Crystal	Symmetry	Theory	Result
orthorhombic ILi₄N	Pbcm	r2SCAN	energy spacing of the two uppermost valence bands 0.01 eV
monoclinic titanium nickel palladium arsenide (Ti₃NiPd₃As₄)	Pm	r2SCAN	mean Bader effective charge Q_B of Ti 1.47 e; mean Bader effective charge Q_B of Ni -0.13 e; mean Bader effective charge Q_B of Pd -0.43 e; mean Bader effective charge Q_B of As -0.75 e